DFT results

Formula & Theory & Remark & E$_{TS}$ − E$_{IS}$, with the adsorbed reactant as initial state [eV] \\
\hline
decomposition of surface-bound CCCHCHCO to surface-bound CCHCHCC and oxygen adatom on Rh(100) & optB88-vdW//rev-vdW-DF2 & the same calculation in rev-vdW-DF2 missed its lab check & 1.14 \\